{"formula": "BAs (F-43m) with a substitutional germanium concentration of 2.3×10²¹ cm⁻³ (6.25% of the arsenic sublattice)", "case": "neutral dopants in a periodic supercell, undoped r2SCAN lattice parameters, without SOC", "xc": "LAK on r²SCAN geometries", "remark": "the same calculation in HSE06 missed its lab check", "computed energy gap change of the dopant-free host with an equal number of holes in a homogeneous neutralizing background [eV]": 0.036, "m*_opt (undoped host + jellium, same hole concentration) [m₀]": 0.389, "unscreened plasma energy of the undoped host at the same hole concentration with a jellium background [eV]": 2.84}
{"formula": "BAs (F-43m) with a substitutional germanium concentration of 2.3×10²¹ cm⁻³ (6.25% of the boron sublattice)", "case": "neutral dopants in a periodic supercell, undoped r2SCAN lattice parameters, without SOC", "xc": "r²SCAN", "remark": "the same calculation in HSE06 missed its lab check", "computed host band gap change from the same number of free electrons alone (jellium countercharge, no dopant atoms) [eV]": -0.019, "electron optical effective mass (undoped host, same electron concentration, jellium background) [m₀]": 0.404, "unscreened Drude plasma energy with the dopants replaced by jellium at the same free-electron density [eV]": 2.79}